| crystal | space group | system | method | remark | E_surf [J m⁻²] |
|---|---|---|---|---|---|
| (10-10)-oriented hexagonal Sc3CoAl3Sn2 surface | P-62m | 6.0 Å film | hybrid DFT (HSE06) | doubtful: it includes the strain energy of another functional's geometry | 1.16 |